Simulation summary

tetragonal strontium titanium oxide (I4/mcm), La dopant on a Sr site neighboring a Ti monovacancy, charge -3, atom: O with 1 Ti at 1.80 Å, 1 La at 2.51 Å and 3 Sr at 2.52 to 2.84 Å, 2.1 Å from the defect
functional: DFT (r2SCAN)
O Bader charge q (ground state): -1.22 e
Δq_Bader(O) relative to the pristine bulk: 0.09 e

interstitial H near the interface of amorphous HfO2 on amorphous SiO2, 0.8 Å into the amorphous HfO2 from interface 1, bonded to 1 O at charge +1, bonded to 2 Hf at charge -1
functional: TASK
remark: one site in one model; a metastable level in HSE06; the H stays a proton, with its electrons on the stack's own atoms; the same calculation in HSE06 missed its lab check
Fermi level above the amorphous HfO₂ VBM at which charge states +1 and 0 have equal formation energy: 4.91 eV
Fermi level above the amorphous HfO₂ VBM at which charge states 0 and -1 have equal formation energy: 1.51 eV